{"compound": "CrNb(P₂O₇)₂", "space_group": "P1", "system": "temperature: 600", "method": "r2SCAN+U", "four-phonon contribution to the total scattering rate of heat-carrying phonons at 600 K (BTE, r2SCAN+U) [%]": 31.2, "phonon mean free path at 50% cumulative lattice thermal conductivity at 600 K (BTE, r2SCAN+U) [nm]": 13.2}